Computed values

Q: What does B3LYP-D4/C-PCM with 12 explicit outer waters give for [Ge(HPO4)(OH)4]²⁻(aq) (trigonal bipyramidal, singlet, ligand bound by 1 phosphoryl O, protonated at phosphoryl O; ligand, in any protonation state: phosphate)?
A: The mean bond length from Ge to the ligand's phosphoryl O is 1.955 Å, the mean bond length from Ge to hydroxide is 1.831 Å, the number of hydrogen bonds donated to the outer waters is 2 and the number of hydrogen bonds accepted from the outer waters is 9.

Task: estimate the B3LYP-D4/C-PCM with 12 explicit outer waters result for the [Ge(H2PO4)(OH)3(H2O)] species in an aqueous medium (trigonal bipyramidal, singlet, ligand bound by 1 phosphoryl O, protonated at phosphoryl O ×2; ligand, in any protonation state: phosphate).
Answer: mean bond length from Ge to the ligand's phosphoryl O 1.928 Å, mean bond length from Ge to hydroxide 1.787 Å, mean bond length from Ge to water 2.010 Å, number of hydrogen bonds donated to the outer waters 6 and number of hydrogen bonds accepted from the outer waters 3